First-principles data

crystal & symmetry & method & remark & result \\
\hline
HfPd$_{2}$Cu intermetallic & No. 59 & DFT-r2SCAN & - & V$_{zz}$ at the Hf nucleus 10.4 ×10²¹ V/m²; asymmetry parameter of the electric field gradient at Hf 0.06; Hf quadrupolar coupling constant C$_{Q}$ (absolute value) 845 MHz; highest NQR transition frequency for Hf 181 MHz; V$_{zz}$ at the Pd nucleus -3.13 ×10²¹ V/m²; asymmetry parameter of the electric field gradient at Pd 0.50 \\
yttrium tin selenide Y$_{3}$SnSe$_{2}$ & No. 71 & r2SCAN+rVV10 & metallic, and in good metals electrons carry most of the heat & Pugh's ratio B/G 1.60; longitudinal elastic wave velocity (v$_{l}$) 4.78 km s⁻¹; sound velocity v$_{T}$ (shear mode) 2.79 km s⁻¹; average sound velocity 3.09 km s⁻¹; Debye characteristic temperature 311 K; theoretical minimum κ$_{L}$ 0.66 W/mK \\
barium bismuth copper oxide Ba$_{2}$BiCu$_{4}$O$_{8}$ & No. 65 & DFT-r2SCAN & - & formation enthalpy -1.44 eV per atom \\
yttrium actinium oxide YAc$_{3}$O$_{6}$ & No. 148 & DFT-r2SCAN & - & E$_{hull}$ 23 meV/atom; cohesive energy (E$_{coh}$) 6.82 eV per atom; density 7.54 g/cm3; SOC-corrected formation energy -3.650 eV per atom \\